formula, symmetry, system, functional, remark, workfunction [eV]
SnNi2BaSb (100) surface, P4/nmm, 4.5 Å thick film, DFT-HSE06, -, 3.4
RuMoGe, -, "thin (11-20)-oriented layer, thickness t ≈ 8 Å (ordered-cell indices), Pd substitution at the outermost Ru sites", HSEsol, -, 4.8
PtPd4Cu4, I4/mmm, "(001) surface, 5.6 Å film", DFT-r2SCAN, -, 4.9
Pt5Rh (110) surface, P4/mmm, 5.8 Å thick film, r2SCAN+SOC, -, 5.6
CoTeI, Pmmn, "2D sheet, 2 layers thick", GAM, -, 5.0
Sb3Te2Se2 (001) surface, C2/m, 14.3 Å thick film, DFT-HSE06, -, 4.1
Ag3RhCa4 (10-10) surface, R-3m, 4.4 Å thick film, DFT-HSE06, -, 2.6
GaCuTi4N2 (11-20) surface, P-6m2, 4.4 Å thick film, DFT (LDA), -, 3.6
NiCo2Rh (11-20) surface, P3m1, 5.1 Å thick film, DFT-HSE06, -, 4.2
PtCoSi (110) surface, F-43m, 3.9 Å thick film, PBEsol+SOC, -, 5.1
Co6BSn2 (111) surface, Fm-3m, 8.6 Å thick film, r2SCAN+rVV10, -, 4.5
CrV2MoN4, P3m1, "(11-20) surface, 4.1 Å film", DFT-PBEsol, -, 4.1
In2Ag3Au3 (11-20) surface, P3m1, 7.4 Å thick film, WC, -, 4.2
SrKSb (10-10) surface, P63/mmc, 10.0 Å thick film, DFT-r2SCAN, doubtful, 3.6
Zr2Sn, I4/mcm, "(101) surface, 8.7 Å film", DFT-HSE06, -, 3.6
SrCaAuAl, Amm2, "(110) surface, 7.8 Å film", DFT-PBEsol, -, 3.2